{"compound": "La₃Se₄", "space_group": "#220", "system": "P substitutional on Se (P_Se), doped with 12.5% phosphorus", "method": "DFT (r2SCAN)", "lattice constant a [Å]": 9.087, "mean distance from the doped site to its 9 nearest neighbours [Å]": 3.194, "change in volume per atom [%]": -0.583}
{"compound": "Ba₂AuCu", "space_group": "#38", "system": "(010) surface, thickness t = 9.1 Å", "method": "BLYP", "work function [eV]": 1.11}